## SiS2 in C2/c
DFT-PBEsol results
calculated band gap: 1.7 eV

## CrLa2MgO6 in R-3, ε_biax = +1.6% in the (0001) plane
DFT-r2SCAN results
unit-cell parameter a: 5.618 Å
cell parameter along the c axis: 13.15 Å
density: 6.236 g/cm3
nearest-neighbor distance averaged over all atoms: 2.043 Å
minimum distance from O to its nearest neighbors: 1.929 Å
longest center-to-vertex distance in the O coordination polyhedron: 2.058 Å

## C6H4BrNO in P21
r2SCAN+D3(BJ) results
calculated lowest direct bandgap: 0.924 eV

## NiCu6 in C2/m
DFT-PBEsol results
density: 9.366 g/cm3
nearest-neighbor distance averaged over all atoms: 2.490 Å
unit-cell parameter a: 8.313 Å
unit-cell parameter b: 2.508 Å
cell parameter along the c axis: 7.519 Å
lattice parameter β (conventional cell): 95.71 deg

## NiMo2As in P21/m
v2-sregTM results
DOS near EF (about ±0.2 eV): 0.552 states/eV per atom

## CH3F2NOS in P-1, +1% biaxial strain in the (100) plane
r2SCAN+D4 results
E(ε) − E(0): 0.115 meV per atom
half-trace of the in-plane stress tensor (compression negative): 0.142 GPa

## Nb3TiGe2Sn2 in P3m1
PET-OMAD-S (machine-learned potential) results
volume: 19 Å3/atom

## ordered In0.25Al0.75P0.75Sb0.25 in Pmm2
DFT (LDA) results
calculated band gap: 0.8 eV